Simulation summary

We ran HSE06 on elpasolite cesium silver bismuth chloride and found that its theoretical VBM–CBM gap is 2.92 eV. Experiment gives Cs2AgBiCl6 (Fm-3m) a band gap of 2.77 eV (double perovskite).

When rhombohedral MgLu2GeO6 (R3, no. 146) is calculated with PBEsol, the static dielectric constant ε_0 is 13.9.

When orthorhombic TaZrC2 (Pmmn, no. 59) is calculated with PBEsol, the room-temperature resistivity is 17.8 μΩ-cm.

When cubic NbRuRhGa (F-43m, no. 216) is calculated with PET-OMat-S (machine-learned potential) (remark: without LO-TO splitting), the highest-frequency Γ mode without LO–TO splitting is 177 cm^-1.

We ran PBEsol on CrVO4-type indium(III) phosphate and found that its ΔH_f is -2.09 eV atom⁻¹.

When Ca2In2S5 (P-3m1) (+1.6% biaxial strain in the (0001) plane) is calculated with r2SCAN+D3(BJ) (remark: without LO-TO splitting), the highest-frequency Γ mode without LO–TO splitting is 416 cm^-1.

We ran evGW0@PBEsol on Li3NbO4 (I4/mmm) (at 6 GPa) and found that its theoretical VBM–CBM gap is 3.16 eV.

When monoclinic Ru2Co3 (C2/m, no. 12) is calculated with PBEsol+SOC, the theoretical VBM–CBM gap is 0.00 eV.

We ran r2SCAN on trigonal CaBiAsO6 (P312, no. 149) and found that its volume per atom is 13.1 Å³ per atom.

We ran DD-RSH-CAM on Ca3Al2Te6 (R3) and found that its theoretical E_g^dir is 1.771 eV.

We ran HSE06 on monoclinic Ca3Tl3Se2SCl3 (Cm, no. 8) (remark: doubtful: it includes the strain energy of another functional's geometry) and found that its mixing enthalpy with respect to R3m CaTlSeCl and R3m CaTlSCl is -0.279 meV per atom.

When tetragonal TaVSi2As2 (P4mm, no. 99) is calculated with r2SCAN, the lowest zone-center optical phonon frequency (negative if imaginary) is 103.9 cm^-1.

When monoclinic YAgPb2S4 (P2/m, no. 10) is calculated with r2SCAN (remark: doubtful), the directionally averaged hole effective mass (harmonic mean) is 0.437 mₑ.

When orthorhombic Zr6Cr3IrPt2 (Cmmm, no. 65) is calculated with HSE06, the average DOS within approximately ±0.4 eV of the Fermi level is 0.564 states/eV per atom, the degree of spin polarisation around E_F is -17.91 % and the maximum atom-resolved spin moment is 3.440 μ_B.

When orthorhombic CdBe4S2Se3 (Imm2, no. 44) (+1.5% uniaxial deformation along [010]) is calculated with r2SCAN, the distance from Cd to its farthest first-shell neighbor is 2.605 Å and the average lateral strain is -0.333 %.

We ran PET-MAD-S 1.6 (machine-learned potential) on trigonal In2AlNAs2 (P3m1, no. 156) and found that its bulk modulus K is 76 GPa.